[r2SCAN] Ba2Mg(OH)6 (P21/c, monoclinic): first-neighbor distance r(O–H) = 0.96 Å, first-neighbor distance r(Mg–O) = 2.06 Å, first-neighbor distance r(Ba–O) = 2.70 Å
[r2SCAN] LaNiRuSi2 (I-4m2, tetragonal): Fermi-level DOS projected onto La 5d orbitals (per eV per La atom) = 0.60, Fermi-level DOS projected onto La 4f orbitals (per eV per La atom) = 0.077, Fermi-level DOS projected onto Ni 3d orbitals (per eV per Ni atom) = 0.39, Fermi-level DOS projected onto Ru 4d orbitals (per eV per Ru atom) = 0.52, Fermi-level DOS projected onto Si 3p orbitals (per eV per Si atom) = 0.21
[r2SCAN] Ca6Ag16P (Im-3m, cubic): 400–700 nm absorption cross section per volume of a sphere in water in the small-particle limit = 36 μm²/μm³, 700–1350 nm absorption cross section per volume of a sphere in water in the small-particle limit = 4.2 μm²/μm³
[r²SCAN+rVV10] C4H8CuN2O4 (P21/c): total magnetic moment per atom = 0.0 Bohr magnetons per atom
[r2SCAN] Mg3IrGa (Pmmn, orthorhombic): cell volume per atom = 18 A^3/atom
[r2SCAN] Mg2Zr3Rh3 (P63/mcm, hexagonal) (remark: metallic, and in good metals electrons carry most of the heat): B/G = 3.52, speed of sound (longitudinal) = 4.92 km s⁻¹, S-wave velocity VS = 2.23 km s⁻¹, mean sound velocity vm = 2.52 km s⁻¹, Debye temperature = 285 K, minimum phonon thermal conductivity = 0.76 W m-1 K-1
[r2SCAN] Ba3SrRe2O9 (P63/m, hexagonal): density of states effective mass for electrons = 6.7 mₑ, effective conduction band density of states (300 K) = 4.4e+20 per cm³, spacing of the two lowest conduction bands in the spin channel of the CBM = 0.00 eV, effective mass of a hole (m*h) = 2.9 mₑ, hole density-of-states effective mass = 3.7 mₑ, effective DOS Nv (T = 300 K) = 1.8e+20 per cm³
[r²SCAN+U] BaSm2NiO5 (Immm, orthorhombic): density of states effective mass for electrons = 0.87 mₑ, effective conduction band density of states (300 K) = 2e+19 per cm³, spacing of the two lowest conduction bands in the spin channel of the CBM = 0.87 eV, effective mass of a hole (m*h) = 1.8 mₑ, hole density-of-states effective mass = 4.0 mₑ, effective DOS Nv (T = 300 K) = 2e+20 per cm³
[r²SCAN+rVV10 shifted to the HSE06 gap] C4H5ErN2O7S (P21/c) (remark: 4f levels left out): threshold energy for direct absorption of 1 per micrometer = 4.90 eV, calculated onset–gap separation (E_onset − E_gap) = 0.10 eV, threshold energy for direct absorption of 10 per micrometer = 4.95 eV, direct optical absorption coefficient α at λ = 589 nm = 0.00 per μm, photovoltaic efficiency limit of a 0.5 μm film from direct optical transitions = 0.0 %
[r2SCAN] NpNi4Hg (F-43m, cubic): Fermi-level DOS projected onto Np 6d orbitals (per eV per Np atom) = 0.12, Fermi-level DOS projected onto Np 5f orbitals (per eV per Np atom) = 0.29, Fermi-level DOS projected onto Ni 3d orbitals (per eV per Ni atom) = 0.51, Fermi-level DOS projected onto Hg 5d orbitals (per eV per Hg atom) = 0.009
[r2SCAN] Y2CrAgC (P4/mmm, tetragonal): mean Bader charge on yttrium atoms = 1.69 e, mean Bader charge on chromium atoms = 0.34 e, mean Bader charge on silver atoms = -1.63 e, mean Bader charge on carbon atoms = -2.09 e
[r2SCAN] Cu12Zn5Ga2 (C2/m, monoclinic): Fermi-level DOS projected onto Cu 3d orbitals (per eV per Cu atom) = 0.085, Fermi-level DOS projected onto Zn 3d orbitals (per eV per Zn atom) = 0.006, Fermi-level DOS projected onto Ga 4s orbitals (per eV per Ga atom) = 0.082, Fermi-level DOS projected onto Ga 4p orbitals (per eV per Ga atom) = 0.39
[r2SCAN] KCuRhF6 (Imma, orthorhombic): hole effective mass along the c axis = 3.9 mₑ, hole effective mass along the b axis = 5.8 mₑ, a-axis hole mass mh,a = 8.0 mₑ
[r2SCAN] FeNiZn2 (P4/mmm, tetragonal): Fe-site Vzz = 6.14 ×10²¹ V/m², η of the EFG at Fe = 0.00, Ni-site Vzz = 2.95 ×10²¹ V/m², η of the EFG at Ni = 0.00, absolute value of the nuclear quadrupole coupling constant of nickel = 11.6 MHz, highest NQR transition frequency for Ni = 5.78 MHz
[r2SCAN] ordered Hf0.5Ti0.5Sb0.5As0.5 (P63mc, hexagonal): Hf-site Vzz = -5.08 ×10²¹ V/m², η of the EFG at Hf = 0.00, absolute value of the nuclear quadrupole coupling constant of hafnium = 414 MHz, highest NQR transition frequency for Hf = 88.7 MHz, Ti-site Vzz = -1.41 ×10²¹ V/m², η of the EFG at Ti = 0.00
[r²SCAN+rVV10] ordered BaTe0.25S0.75 (Cmmm, orthorhombic): mean Bader basin volume V_Bader of Ba = 28.4 Å^3, mean Bader basin volume V_Bader of Te = 50.3 Å^3, mean Bader basin volume V_Bader of S = 39.2 Å^3
[r²SCAN+U] Ce2I3Cl2 (C2/m, monoclinic): calculated band gap Eg = 0.2 eV
[r2SCAN] K3NbO(PO4)2 (P21/c, monoclinic): hole effective mass along the c axis = 18 mₑ
[r2SCAN] Ni8Si (I4/mmm): normalized volume derivative of the magnetic moment, (V/M)(dM/dV) = 2.70, bulk modulus = 218 GPa
[r2SCAN] Y3ZrAl8 (P3m1, trigonal): nearest-neighbour spacing d(Al–Al) = 2.66 Å, first-neighbor distance r(Zr–Al) = 3.16 Å, first-neighbor distance r(Y–Al) = 3.18 Å
[r²SCAN+rVV10] SrLa2MgN (P4/mmm, tetragonal): absolute value of the nuclear quadrupole coupling constant of lanthanum = 164 MHz, highest NQR transition frequency for La = 35.0 MHz, Mg-site Vzz = -0.41 ×10²¹ V/m², η of the EFG at Mg = 0.00, absolute value of the nuclear quadrupole coupling constant of magnesium = 1.99 MHz, highest NQR transition frequency for Mg = 0.596 MHz
[r²SCAN+rVV10] C8H8ClNO6 (P-1, triclinic): heat of formation = -0.3 eV atom⁻¹
[r2SCAN] Co2Ni (I41/amd, tetragonal): width of the photon-energy range with hyperbolic dispersion = 0.00 eV, average interband dielectric loss factor ε″ over the 800–2500 nm band = 40
[r2SCAN] VMnGa (P63/mmc): total magnetic moment per atom = 0.5 Bohr magnetons per atom